Calculated properties

Compound	Symmetry	Case	Functional	Remark	Result
TaN	Fm-3m	Al randomly substituted for Ta, 2.9 per 100 lattice sites, or 6% of the Ta sites	PBEsol	the perfect host distorts too	minimum interatomic distance r_min for Al-Al pairs 2.94 Å; closest Al···Ta contact 3.00 Å; closest Al···N contact 1.94 Å; minimum interatomic distance r_min for Ta-Ta pairs 2.74 Å; closest Ta···N contact 2.08 Å; minimum interatomic distance r_min for N-N pairs 2.70 Å
Ti3Al	P63/mmc	antisite mixing between the sublattices, long-range order parameter 0.75, where 1 is ordered and 0 random	PBEsol	-	minimum interatomic distance r_min for Al-Al pairs 2.77 Å; closest Al···Ti contact 2.76 Å; minimum interatomic distance r_min for Ti-Ti pairs 2.72 Å
Mo3Al	Pm-3n	vacancies created by randomly removing Mo atoms, 6.2 per 100 lattice sites, or 8% of the Mo sites	PBEsol	-	minimum interatomic distance r_min for Al-Al pairs 3.93 Å; closest Al···Mo contact 2.62 Å; minimum interatomic distance r_min for Mo-Mo pairs 2.34 Å
amorphous-phase Zr4Al3	-	melt-quenched	PBEsol	a learned potential made the glass	shortest d(Al–Al) 2.48 Å; Al–Zr distance of closest approach 2.66 Å; shortest d(Zr–Zr) 2.59 Å